DFT results

BEEF-vdW predicts that the (010) surface of In2ZrF6 (space group C2/m) (3.9 Å film) has an ionization energy of 7.32 eV.
HSE06@PBE gives the (100) face of GeO$_8$Sn$_2$Zn$_2$ (space group C2/m) (15.6 Å thick film) an ionization energy of 8.64 eV.
GAM predicts that the (110) surface of Sr2GeN2 (space group Cmce) (9.7 Å film) has an ionization energy of 2.65 eV.
PBEsol+D3 predicts that the (11$\bar{2}$0) face of ordered In$_{0.5}$Al$_{0.5}$Sb (space group R3m) (6.7 Å thick film) has an ionization energy of 4.73 eV.
WC predicts that the (010) face of CsF$_3$Na$_2$ (space group Immm) (4.6 Å thick film) has an ionization energy of 6.34 eV.
PBEsol predicts that a (110) film of Bi3SbS6 (about 8 Å thick (on the ordered crystal's own axes), with O for the outermost S) has an ionization energy of 4.95 eV.
mBEEF predicts that the (100) face of paratellurite (O$_2$Te) (9.7 Å thick film) has an ionization energy of 6.19 eV.
HISS+SOC gives the (10$\bar{1}$1) face of A-type La$_2$O$_3$ (11.8 Å thick film) an ionization energy of 3.11 eV.
rVV10 predicts that a nanosheet of ordered ReSe0.5Te1.5 (space group P-1, triclinic) (2 layers thick) has an ionization energy of 4.84 eV.
HSE06+D3 gives an atomically thin sheet of GeInS$_3$ (space group P$\bar{3}$1m) (4-layer stack) an ionization energy of 6.73 eV.
HSE06 predicts that the (001) surface of AgGaOS (space group P21/c) (5.8 Å film) has an ionization energy of 6.75 eV.
HSE06 predicts that the (010) face of Nb$_2$Te$_3$ (space group P2$_1$/m) (5.4 Å thick film) (remark: doubtful: this k-mesh is coarse for a metal) has an ionization energy of 5.01 eV.
r²SCAN+D4 gives an atomically thin sheet of BrLuO (space group R$\bar{3}$m) (1 monolayer) an ionization energy of 7.46 eV.
r²SCAN+rVV10 predicts that an atomically thin sheet of GeTe (space group P2$_1$2$_1$2$_1$) (1 monolayer) has an ionization energy of 4.91 eV.
r2SCAN gives the (110) face of Cl$_3$IPdRb$_2$ (space group Amm2) (6.2 Å thick film) an ionization energy of 5.48 eV.
r2SCAN gives the (110) face of post-perovskite MgO$_3$Si (10.3 Å thick film) an ionization energy of 6.28 eV.
HSE06+D3(BJ) predicts that a sheet of RhSbS3 (space group P21/m) (1 layer) has an ionization energy of 5.54 eV.
TASK gives a neutral Se vacancy defect in a sheet of SSb$_2$SeTe (20 atoms per supercell) (remark: doubtful) an ionization energy of 4.72 eV.
HISS gives the (010) face of ordered Mg$_{0.5}$Cd$_{0.5}$S$_{0.25}$Te$_{0.75}$ (space group Cm) (6.7 Å thick film) an ionization energy of 6.30 eV.
PBEsol gives the (001) face of LuO$_4$P (space group I4$_1$/a) (5.5 Å thick film) an ionization energy of 7.28 eV.
TASK predicts that an atomically thin sheet of I$_2$PdTe has an ionization energy of 5.99 eV.
TPSS gives the (110) face of MgN$_2$Sn (space group I$\bar{4}$2d) (8.5 Å thick film) an ionization energy of 5.06 eV.
r²SCAN+D4 predicts that the BrHNa2O (010) surface (space group P21/m, no. 11) (film thickness 7.4 Å) has an ionization energy of 5.99 eV.
LDA predicts that the (010) face of AsGaIn$_2$P$_2$ (space group Cm) (4.1 Å thick film) has an ionization energy of 5.39 eV.
vdW-DF3-opt1 gives the (001) face of H$_4$PtSr (space group Immm) (14.0 Å thick film) an ionization energy of 6.06 eV.
r²SCAN+D3(BJ) gives a sheet of BiSb2GaTe6 (space group Cm) (1 layer) an ionization energy of 4.99 eV.
LDA gives the (010) face of ordered Bi$_2$S$_{2.5}$Se$_{0.5}$ (space group C2/m) (6.1 Å thick film) an ionization energy of 5.53 eV.
MVS predicts that the (010) face of HgMg$_2$Se$_3$ (space group Cc) (19.1 Å thick film) has an ionization energy of 6.63 eV.
PBEsol predicts that the (110) face of Br$_2$Yb (space group Pbcn) (10.1 Å thick film) has an ionization energy of 3.56 eV.
HSE12 gives the (010) face of F$_5$InTi (space group Imm2) (8.9 Å thick film) an ionization energy of 7.50 eV.
r²SCAN+rVV10 predicts that the (001) surface of Sn2GeSi (space group P21/m) (20.9 Å film, hydrogen-capped) has an ionization energy of 4.52 eV.
r2SCAN predicts that the (001) face of MnO$_5$Se$_2$ (space group C2/c) (7.6 Å thick film) has an ionization energy of 5.00 eV.